Simulation summary

- Fe-Al compound Fe8Al (space group I4/mmm): r2SCAN meta-GGA total magnetic moment per atom 2.3 μB/atom
- Cs2Ge2Te5 (space group C2/c), temperature: 300: Boltzmann equation in r2SCAN+rVV10 BTE-calculated mean phonon thermal conductivity κph at 300 K using the r²SCAN functional 0.16 W m⁻¹ K⁻¹, lowest directional κL at 300 K (r2SCAN, phonon BTE) 0.14 W m⁻¹ K⁻¹, lattice thermal conductivity anisotropy ratio κ_max/κ_min at 300 K (BTE, r2SCAN) 1.46, r2SCAN+vdW average phonon linewidth-to-frequency ratio at 300 K 7.1 %, relative coherence contribution to the lattice thermal conductivity at 300 K (dispersion-corrected r2SCAN) 67 %